KNa₂UBr₆ [R3, No. 146] by r2SCAN+U => average QTAIM charge of K 0.86 e, average QTAIM charge of Na 0.88 e, average QTAIM charge of U 2.04 e, average QTAIM charge of Br -0.78 e
C₁₂H₁₂AlCl₂N [P2₁, No. 4] by r2SCAN+rVV10 => average volume per atom 10.9 Å^3/atom
Ta5VMn4 [P4/mmm] by r²SCAN => total magnetic moment per atom 0.00 μ_B/atom
Ni₂SbSe₂ [P6₃/mmc, No. 194] by r2SCAN+rVV10 => EFG tensor eigenvalue Vzz for Ni 0.03 ×10²¹ V/m², EFG tensor eigenvalue Vzz for Sb 16.8 ×10²¹ V/m², electric field gradient asymmetry η at the antimony nucleus 0.00, Sb quadrupolar coupling constant CQ (absolute value) 220 MHz, maximum antimony nuclear quadrupole resonance (NQR) frequency 66.1 MHz, EFG tensor eigenvalue Vzz for Se 1.81 ×10²¹ V/m²
CaLa₃Se₄ [Pm3̄m, No. 221] by r2SCAN+rVV10 => ωp 4.75 eV, RMS Fermi velocity 7.25 ×10⁵ m/s, figure of merit ρ0λ 16.2 ×10⁻¹⁶ Ω m²
C₆H₅AlO₆P₂ [P2₁/c, No. 14] by r2SCAN+rVV10 => average Bader volume of Al 3.4 Å3, average Bader volume of H 5.1 Å3, average Bader volume of C 11.5 Å3, average Bader volume of P 3.3 Å3, average Bader volume of O 16.3 Å3
BaBi(SeO3)2Cl [Cmc21] by r²SCAN => bulk modulus under hydrostatic loading 50.6 GPa
LiAgS [Cmme, No. 67] by r²SCAN => density of states effective mass for electrons 0.60 m_e, Nc at 300 K 1.2e+19 cm⁻³, CB1–CB2 separation 0.36 eV, valence-band hole effective mass 0.54 m_e, hole density-of-states effective mass 0.55 m_e, Nv at 300 K 1e+19 cm⁻³
Ni₂P [Fm3̄m, No. 225] by r²SCAN (remark: metallic, and in good metals electrons carry most of the heat) => κe (Wiedemann–Franz, 300 K) 72 W/m·K, Pugh's ratio B/G 3.20, longitudinal wave speed cL 6.37 km/s, shear wave velocity 2.99 km/s, mean sound speed 3.36 km/s, Debye temp. 441 K, lower limit of lattice thermal conductivity 1.3 W/m·K
Na₂CeTiCl₈ [P2/m, No. 10] by r2SCAN+U+rVV10 => EFG tensor eigenvalue Vzz for Na 0.35 ×10²¹ V/m², electric field gradient asymmetry η at the sodium nucleus 0.35, Na quadrupolar coupling constant CQ (absolute value) 0.888 MHz, maximum sodium nuclear quadrupole resonance (NQR) frequency 0.453 MHz, EFG tensor eigenvalue Vzz for Ti 4.89 ×10²¹ V/m², electric field gradient asymmetry η at the titanium nucleus 0.13
Sn₆P₂Se₃S [C2/m, No. 12] by r2SCAN+rVV10 => EFG tensor eigenvalue Vzz for S -1.24 ×10²¹ V/m², electric field gradient asymmetry η at the sulfur nucleus 0.00, S quadrupolar coupling constant CQ (absolute value) 2.07 MHz, maximum sulfur nuclear quadrupole resonance (NQR) frequency 1.04 MHz
YMg4Ni2 [P42/mnm] by r²SCAN => average volume per atom 19.1 Å^3/atom